{"compound": "rock-salt EuO", "system": "-1% axial strain in the [111] direction", "method": "PBE", "net magnetization [μB per atom]": 3.5, "lab value": "unstrained EuO (rock salt, Fm-3m): saturation moment per atom 3.5 μB (low-temperature limit)"}